{"formula": "V6BaO11(10-11) surface", "sg": "P63/mmc, no. 194", "case": "O termination above half a layer of O and V", "xc": "r2SCAN", "E_vac − EF [eV]": 5.20}
{"formula": "ZnC6H2O4N2·2H2O", "sg": "P-1, no. 2", "case": "point defect V(C), site 2i at 0.09 0.88 0.38, in equilibrium with the phases into which the crystal would decompose", "xc": "r2SCAN+rVV10 with HSE06 band edges", "charge-state +1 formation energy (EF at the VB maximum) [eV]": -0.15, "charge-state 0 formation energy (EF at the VB maximum) [eV]": 0.12}
{"formula": "Sn4Cu9Sr(101) surface", "sg": "I4/mcm, no. 140", "case": "Cu termination above Cu and Sn", "xc": "r2SCAN", "E_vac − EF [eV]": 4.57}
{"formula": "InSbS3", "sg": "Pnma", "case": "(101) surface, ending in Sb over S and S, from the bulk band edges", "xc": "r2SCAN+rVV10", "valence band maximum below the vacuum level [eV]": 5.05}
{"formula": "La(H2PO2)3·H2O(010) surface", "sg": "P-1, no. 2", "case": "half a layer of H termination above O, from the bulk band edges", "xc": "HSE06", "valence band maximum below the vacuum level [eV]": 8.55}
{"formula": "Pd0.5Rh0.5Si", "sg": "Pnma", "case": "random alloy", "xc": "r2SCAN", "enthalpy of formation [eV/atom]": -0.70}
{"formula": "BeHgSe2", "sg": "I-42d, no. 122", "case": "point defect Li(Hg), in the growth that favours it most", "xc": "r2SCAN with HSE06 band edges", "remark": "further charges may be stable", "formation energy ΔEf with the Fermi level at the center of the bandgap [eV]": -0.13}
{"formula": "AuPdAgF6(100) surface", "sg": "P42nm, no. 102", "case": "F termination above 2 F", "xc": "r2SCAN", "outward shift δz of outer F atoms with respect to mid-slab [Å]": -0.03}
{"formula": "ZrMgN2", "sg": "I41/amd, no. 141", "case": "point defect Mg(Zr), in the growth that favours it most", "xc": "r2SCAN with HSE06 band edges", "remark": "further charges may be stable", "charge-state 0 formation energy (EF at the VB maximum) [eV]": 3.32, "charge-state -1 formation energy (EF at the VB maximum) [eV]": 3.32, "charge-state -2 formation energy (EF at the VB maximum) [eV]": 3.33}
{"formula": "Nb3AgO8", "sg": "Ibam, no. 72", "case": "point defect Sr(Ag)", "xc": "HSE06", "remark": "further charges may be stable", "(1+/0) charge transition level above the VBM [eV]": 3.04, "donor ionization energy (1+/0) [eV]": 0.00}
{"formula": "Ag3BiCd2O6", "sg": "C2/m", "case": "(110) surface, ending in half a plane of Ag over O", "xc": "r2SCAN", "specific surface energy [J/m²]": 0.83}
{"formula": "Mg3La", "sg": "Fm-3m, no. 225", "case": "point defect V(Mg) (q = 0), site 8c at 0.25 0.25 0.25, Mg-rich", "xc": "r2SCAN", "E_form [eV]": 0.96}